First-principles data

crystal & case & theory & remark & sum of the two in-plane components of the infrared intensity per cell [km/mol] \\
\hline
α-cristobalite SiO2(101) with 4.9 single silanols per nm² & band of the O-H stretch of hydrogen-bonded OH bonded to Si (the higher in wavenumber of 2 such; one mode per cell) at the reacting site before the step Ta-O-H* + HfCl4 → Ta-O-HfCl3* + HCl (earlier: TaCl5 binds at O-H and loses Cl as HCl, then H2O replaces the grafted group's Cl with OH, releasing HCl (four times)), 1.6 nm² cell & DFT-PBEsol & not checked against measurements; rough, from few k-points & 790 \\